r²SCAN+rVV10//rev-vdW-DF2 gives the reaction Ru(CH2CHCHCH2)(PhEt)(g) + 2 CH3OH(g) → Ru(s) + 6 C2H4(g) + 2 CO(g) (PhEt: ethylbenzene) (remark: this method missed its lab check, putting depositions too far uphill) a ZPE-uncorrected reaction energy (electronic energies only) of 4.67 eV, a free energy of reaction, ΔG_r, at 200 °C and a partial pressure of 1 bar for each gas of 0.25 eV, a free energy of reaction, ΔG_r, at 300 °C and a partial pressure of 1 bar for each gas of -0.57 eV and a free energy of reaction, ΔG_r, at 400 °C and a partial pressure of 1 bar for each gas of -1.38 eV.